| Formula | System | Theory | Remark | Result |
|---|---|---|---|---|
| N vacancy near the Si3N4/polar-GaN interfaces | 5.1 Å deep in a-Si3N4 on Ga-face GaN (0001), interface 1 | HISS | one site in one model; includes a wider rearrangement of the stack; the same calculation in HSE06 missed its lab check | +1/0 CTL relative to the GaN VBM 2.85 eV |
| Ga vacancy near the interface of SiO2 on the polar faces of GaN | 3.3 Å inside GaN from its Ga-polar (0001) interface with SiO2 (interface 1), bonded to 4 N | HISS | one site in one model; a metastable level in HSE06; the defect moves or rebonds away from this site; a broken-symmetry spin state; the same calculation in HSE06 missed its lab check | +2/+1 CTL relative to the GaN VBM 0.78 eV |